According to PBE, AlVC₂ (aluminum vanadium carbide) (space group P3m1) (+2% biaxial strain in the (0001) plane) has an ε_⊥ (normal to the (0001) plane) of -1.984 %.
At the PBE+D3(BJ) level, MoVSSe₃ (space group P3m1) (+2% biaxial strain in the (0001) plane) shows an ε_⊥ (normal to the (0001) plane) of -1.029 %.
According to PBE+D3(BJ), TaMoS₂Se₂ (space group P6̄m2) (+1.5% biaxial strain in the (0001) plane) has an ε_⊥ (normal to the (0001) plane) of -0.429 %.
At the LDA level, ordered Cd₀.₅Zn₀.₅Te (space group R3m) (-0.75% biaxial strain in the (0001) plane) shows an ε_⊥ (normal to the (0001) plane) of 0.555 %.
At the PBEsol level, In3Ga2AlP6 (space group P3m1) (+2.4% biaxial strain in the (0001) plane) shows an ε_⊥ (normal to the (0001) plane) of -1.245 %.
At the r²SCAN level, InBNSb (space group P3m1) (+1.2% biaxial strain in the (0001) plane) shows an ε_⊥ (normal to the (0001) plane) of -0.351 %.
At the PBE level, Zr₆GaSn intermetallic (space group P6̄m2) (-2% biaxial strain in the (0001) plane) shows an ε_⊥ (normal to the (0001) plane) of 1.300 %.
At the PBE level, MgZn4CdO6 (space group P3m1) (-0.8% biaxial strain in the (0001) plane) shows an ε_⊥ (normal to the (0001) plane) of 0.724 %.